Simulation summary

## orthorhombic Y₃PdO (Cmcm)
r2SCAN results
density of states at the Fermi level: 0.73 per eV per atom

## orthorhombic Ag₅Ga₄ (Immm)
r2SCAN results
density of states at the Fermi level: 0.30 per eV per atom

## tetragonal Y₂Pd₄SnGe₃ (P4̄m2)
r2SCAN results
density of states at the Fermi level: 0.52 per eV per atom

## orthorhombic Y₃Ni (Pnma)
r2SCAN results
density of states at the Fermi level: 0.94 per eV per atom